Simulation summary

Within DFT-PBEsol, TiZrMo4 (F-43m) (remark: without LO-TO splitting) is found to have a highest phonon wavenumber at q = 0 (without LO–TO splitting) of 351 cm-1.
Within PET-OMat-S (machine-learned potential), ordered Al$_{0.25}$Ga$_{0.75}$Sb$_{0.25}$As$_{0.75}$ (Pm) (remark: without LO-TO splitting) is found to have a highest phonon wavenumber at q = 0 (without LO–TO splitting) of 321 cm-1.
Rh$_{2}$Re (Cmcm) ((010) plane strained biaxially by +2%) was studied in DFT-r2SCAN (remark: without LO-TO splitting), where its highest phonon wavenumber at q = 0 (without LO–TO splitting) equals 241 cm-1.
ordered In$_{0.5}$Ga$_{0.25}$Al$_{0.25}$P (Amm2) was studied in DFT-PBEsol (remark: without LO-TO splitting), where its highest phonon wavenumber at q = 0 (without LO–TO splitting) equals 416 cm-1.
Within DFT-r2SCAN, Ba4BiCl5 (Immm) (remark: without LO-TO splitting) is found to have a highest phonon wavenumber at q = 0 (without LO–TO splitting) of 177 cm-1.
NbRb$_{3}$SeTe$_{3}$ (R3m) (under biaxial strain of +2.4% in the (0001) plane, other dimensions fixed) was studied in DFT-PBEsol (remark: without LO-TO splitting), where its highest phonon wavenumber at q = 0 (without LO–TO splitting) equals 315 cm-1.
Au$_{2}$MgGeS$_{2}$Se$_{2}$ (C2) was studied in DFT-PBEsol (remark: without LO-TO splitting), where its highest phonon wavenumber at q = 0 (without LO–TO splitting) equals 373 cm-1.
Within MACE-MPA-0 (machine-learned potential), CrCl$_{3}$ (R$\bar{3}$c) (remark: without LO-TO splitting) is found to have a highest phonon wavenumber at q = 0 (without LO–TO splitting) of 319 cm-1.
Within rVV10, GeBi$_{4}$Te$_{7}$ (P$\bar{3}$m1) (-0.8% uniaxial strain parallel to [11$\bar{2}$0]) (remark: without LO-TO splitting) is found to have a highest phonon wavenumber at q = 0 (without LO–TO splitting) of 139 cm-1.
SnTaZr (P4/nmm) was studied in PET-MAD-S 1.6 (machine-learned potential) (remark: without LO-TO splitting), where its highest phonon wavenumber at q = 0 (without LO–TO splitting) equals 210 cm-1.
RbPN$_{2}$ (Fd$\bar{3}$m) was studied in PET-MAD-S 1.6 (machine-learned potential) (remark: without LO-TO splitting), where its highest phonon wavenumber at q = 0 (without LO–TO splitting) equals 1275 cm-1.
Within DFT-r2SCAN, Re$_{3}$Si$_{4}$ (I4/mmm) (at a pressure of 8 GPa) (remark: without LO-TO splitting) is found to have a highest phonon wavenumber at q = 0 (without LO–TO splitting) of 456 cm-1.